Simulation summary

Calculations on In2CN2O2 (space group P63/mmc, no. 194) with r2SCAN yield a formation energy from the elements of -0.84 eV per atom.

With r2SCAN, we obtain for TaNb3C2As2 (space group P3m1) a volume per atom of 14.3 Å³ per atom.

Calculations on Ca4ScGa5O13 (space group I-4, no. 82) with CAM-B3LYP yield a theoretical bandgap energy of 7.94 eV.

Calculations on Ba3Au2Zn2As4 (space group P-3m1, no. 164) (-1.5% strain applied along the [1-100] axis) with HSE06 yield a volume per atom of 26.0 Å³ per atom.

With HSE06, we obtain for Ga2Al2BP5 (space group R3m, no. 160) (+1% (10-10) biaxial strain) a theoretical Eg^dir of 1.573 eV.

Calculations on AuInSn (space group P42/mmc, no. 131) with HSE06 yield a N(E) within ~0.2 eV of EF of 0.389 states/eV per atom.

Calculations on Ba2Sc2Si2O (space group I4/mmm, no. 139) with PBEsol yield a G_Hill of 33.36 GPa, an isotropic Young's modulus in the Voigt–Reuss–Hill (VRH) scheme of 79.49 GPa, a C11 of 120.4 GPa, a C12 of 43.66 GPa, a C13 of 12.66 GPa and a C33 of 52.44 GPa.

Calculations on Ga5N4As (space group R3m, no. 160) with PET-MAD-S 1.6 (machine-learned potential) yield a volume per atom of 13.2 Å³ per atom.

Calculations on Ba2Ag3Ga (space group Pmm2, no. 25) with PBEsol yield a N(E) within ~0.2 eV of EF of 0.602 states/eV per atom.

Calculations on In2PtAg (space group P4/mmm, no. 123) with PBEsol yield a volume per atom of 18.3 Å³ per atom.

Calculations on Rb2TlRhF6 (space group Fm-3m, no. 225) with optB88-vdW yield a lowest q = 0 optical phonon frequency ν_opt (minus sign if imaginary) of -76.73 cm⁻¹.

With r2SCAN+D3(BJ), we obtain for ordered Mg0.25Zn0.75Se0.5Te0.5 (space group P3m1, no. 156) a directionally averaged hole effective mass (harmonic mean) of 0.359 mₑ.